Calculated properties

CsSiPTe [I-4] was studied in r2SCAN+rVV10, where its calculated E_gap equals 1.89 eV.